Simulation summary

1. monoclinic ordered Cs2SiAs0.5P1.5 (Cm): PBEsol mean interatomic distance between phosphorus and its 2 nearest neighbouring atoms 2.284 Å, mean interatomic distance between arsenic and its 2 nearest neighbouring atoms 2.398 Å
2. K2NaAlAsP (Ima2): PBE mean interatomic distance between phosphorus and its 2 nearest neighbouring atoms 2.446 Å